DFT results

## Si impurity at the hcp Ru (10-13)[1-210] symmetric tilt GB, 1.5 solute atoms per nm²
GGA-PBEsol results
remark: the same calculation in r2SCAN missed its lab check
minimum segregation energy over all sites, relative to the most stable bulk Ru site (negative if bound): -0.72 eV